DFT results

CsSb₂F₁₁ in P2₁/c, monoclinic was studied in DFT (r2SCAN), where its formation energy equals -2.64 eV/atom.